Simulation summary

Task: estimate the r2SCAN+rVV10 result for As1 Cu1 P1 Sc1 in P4/nmm.
Answer: crystal density 5.63 g/cm³, E_compound − E_competing phases 13 meV per atom, cohesive energy Ec 4.61 eV atom⁻¹ and density of states at the Fermi level 0.17 per eV per atom